At the optB88-vdW level, Sb replacing Sn (site 1 of 4) in Ba2 Ga3 Sn5 (space group #21) (substitution level 1/15) (remark: doubtful: it includes the strain energy of another functional's geometry) shows a substitution energy E$_{sub}$ of -0.23 eV.